Task: estimate the PBEsol on HSE06 geometries result for a substitutional Ta impurity at the Zr site paired with a substitutional Ga impurity at the Zr site in monoclinic ZrO2 (charge -1, spin 1/2, about C1 symmetry, nucleus: Zr with 7 O at 2.04 to 2.28 Å, 3.42 Å from the atom with the most spin).
Answer: ∫(ρ↑ − ρ↓) dV over the atom's Voronoi cell 0.007 electrons